r2SCAN+rVV10 predicts that a surface Ni atom (bonded to 4 Si, and to Cl and Mo of the adsorbate; 0.3 Å above the adsorbate-free surface's top heavy atom) beside intact adsorbed MoOCl4 on bare Pnma-NiSi(010) (shortest cell edge along b) (surface coverage 0.89 nm⁻²) (remark: the thin slab distorts; the surface is metastable, as it has a lower form; at best metastable, as a reacted form is lower) has a shortest Ni–Si bond of 2.26 Å, a longest Ni-Si bond distance of 2.34 Å, a Ni(surface)-Cl(adsorbate) bond distance of 2.23 Å and a Ni(surface)-Mo(adsorbate) bond distance of 2.76 Å.